Computed values

[transition-state theory on r2SCAN+rVV10] Sn adatom on Ta(110) (remark: this method missed its lab check on barriers): site-to-site jump frequency per path along the easiest direction at 25 °C = 5e+07 s⁻¹, site-to-site jump frequency per path along the easiest direction at 100 °C = 4.2e+08 s⁻¹, site-to-site jump frequency per path along the easiest direction at 250 °C = 4.7e+09 s⁻¹, site-to-site jump frequency per path along the easiest direction at 400 °C = 1.8e+10 s⁻¹
[transition-state theory on RPBE with r2SCAN+rVV10's prefactor] single S adatom on uncoated ZrN(100) (remark: the same calculation in r2SCAN+rVV10 missed its lab check on barriers; the program warned about an electronic state; only a scale, as the barrier is under 3 kT): site-to-site jump frequency per path along the easiest direction at 250 °C = 4.6e+11 s⁻¹, site-to-site jump frequency per path along the easiest direction at 400 °C = 8.1e+11 s⁻¹
[transition-state theory on RPBE with r2SCAN+rVV10's prefactor] a single Co adatom on Ir(111) under 1.5% of biaxial compression (remark: not checked against measurements): site-to-site jump frequency per path along the easiest direction at 25 °C = 1.7e+09 s⁻¹, site-to-site jump frequency per path along the easiest direction at 100 °C = 7.2e+09 s⁻¹, site-to-site jump frequency per path along the easiest direction at 250 °C = 3.8e+10 s⁻¹, site-to-site jump frequency per path along the easiest direction at 400 °C = 9.4e+10 s⁻¹
[transition-state theory on HSE06//r2SCAN+rVV10 with r2SCAN+rVV10's prefactor] a single Bi adatom on monolayer 1T-PtSe2 (remark: the same calculation in r2SCAN+rVV10 missed its lab check on barriers; only a scale, as the barrier is under 3 kT): site-to-site jump frequency per path along the easiest direction at 400 °C = 1.9e+11 s⁻¹
[transition-state theory on RPBE with rev-vdW-DF2's prefactor] Bi/β-Mo2N(001) (single adatom, clean surface) (remark: the same calculation in r2SCAN+rVV10 missed its lab check on barriers): site-to-site jump frequency per path along the easiest direction at 25 °C = 7.5e-12 s⁻¹, site-to-site jump frequency per path along the easiest direction at 100 °C = 4.1e-07 s⁻¹, site-to-site jump frequency per path along the easiest direction at 250 °C = 0.10 s⁻¹, site-to-site jump frequency per path along the easiest direction at 400 °C = 100 s⁻¹
[transition-state theory on RPBE with PBEsol's prefactor] a single V adatom on Mo(100) (remark: the same calculation in r2SCAN+rVV10 missed its lab check on barriers): site-to-site jump frequency per path along the easiest direction at 25 °C = 0.00075 s⁻¹, site-to-site jump frequency per path along the easiest direction at 100 °C = 1.1 s⁻¹, site-to-site jump frequency per path along the easiest direction at 250 °C = 4700 s⁻¹, site-to-site jump frequency per path along the easiest direction at 400 °C = 470000 s⁻¹
[transition-state theory on rev-vdW-DF2 with r2SCAN+rVV10's prefactor] isolated Al adatom on single-layer MoTe2 (remark: the same calculation in r2SCAN+rVV10 missed its lab check on barriers; the program warned about an electronic state; only a scale, as the barrier is under 3 kT): site-to-site jump frequency per path along the easiest direction at 400 °C = 2.9e+11 s⁻¹
[transition-state theory on RPBE with r2SCAN+rVV10's prefactor] Zr adatom on W(110) (remark: the same calculation in r2SCAN+rVV10 missed its lab check on barriers): site-to-site jump frequency per path along the easiest direction at 25 °C = 130000 s⁻¹, site-to-site jump frequency per path along the easiest direction at 100 °C = 3.6e+06 s⁻¹, site-to-site jump frequency per path along the easiest direction at 250 °C = 1.6e+08 s⁻¹, site-to-site jump frequency per path along the easiest direction at 400 °C = 1.3e+09 s⁻¹
[transition-state theory on r2SCAN+rVV10] adsorbed Na monomer on fully H-capped Si(111) (one H per topmost Si) (remark: this method missed its lab check on barriers; may depend on the cell and k-mesh; only a scale, as the barrier is under 3 kT): site-to-site jump frequency per path along the easiest direction at 400 °C = 1.5e+11 s⁻¹
[transition-state theory on HSE06//r2SCAN+rVV10 with r2SCAN+rVV10's prefactor] isolated Ir adatom on single-layer WS2 (remark: the same calculation in r2SCAN+rVV10 missed its lab check on barriers): site-to-site jump frequency per path along the easiest direction at 25 °C = 0.0018 s⁻¹, site-to-site jump frequency per path along the easiest direction at 100 °C = 2.6 s⁻¹, site-to-site jump frequency per path along the easiest direction at 250 °C = 11000 s⁻¹, site-to-site jump frequency per path along the easiest direction at 400 °C = 1.1e+06 s⁻¹
[transition-state theory on r2SCAN+rVV10] single W adatom on one layer of pseudomorphic Ru on Pt(111) (remark: not checked against measurements; the adatom is metastable, as it's lower once it enters or rearranges the surface; the program warned about an electronic state; the slab's magnetism may be an artefact; the added element's arrangement is assumed; the prefactor is assumed, and may be tenfold off): site-to-site jump frequency per path along the easiest direction at 25 °C = 190000 s⁻¹, site-to-site jump frequency per path along the easiest direction at 100 °C = 7.6e+06 s⁻¹, site-to-site jump frequency per path along the easiest direction at 250 °C = 5.6e+08 s⁻¹, site-to-site jump frequency per path along the easiest direction at 400 °C = 6.5e+09 s⁻¹
[transition-state theory on PBEsol with r2SCAN+rVV10's prefactor] Sn₁/h-BN monolayer (single adatom) (remark: the same calculation in r2SCAN+rVV10 missed its lab check on barriers): site-to-site jump frequency per path along the easiest direction at 25 °C = 1e+08 s⁻¹, site-to-site jump frequency per path along the easiest direction at 100 °C = 8e+08 s⁻¹, site-to-site jump frequency per path along the easiest direction at 250 °C = 8.4e+09 s⁻¹, site-to-site jump frequency per path along the easiest direction at 400 °C = 3.1e+10 s⁻¹